Calculated properties

Bi on Ge's site next to S on Ge's site in diamond-cubic Ge [Fd-3m] (at the measured lattice, charge +1, atom: Ge with 1 S at 2.40 Å and 3 Ge at 2.44 to 2.47 Å, 2.4 Å from the defect) was studied in DFT (r2SCAN), where its Ge Bader charge q (ground state) equals 0.24 e and its Δq_Bader(Ge) relative to the pristine bulk equals 0.24 e.